Simulation summary

Q: What does an index that was given by hand give for orthorhombic Mg2GeTe4 (space group Pnma) (gap: HSE06, wavelength: 248, period: 100, width: 30, height: 150) (remark: with an index that was given by hand)?
A: The 248 nm extinction ratio as a wire-grid polarizer is 62.9 dB, the transmission of the wire grid at 248 nm is 41 %, the film n at 248 nm is 2.78 and the k (film, λ = 248 nm) is 1.62.

Task: estimate the optB86b-vdW result for rhombohedral Ru3Hf2Sb2 (space group R3m).
Answer: net magnetic moment μ 0.00 μB/atom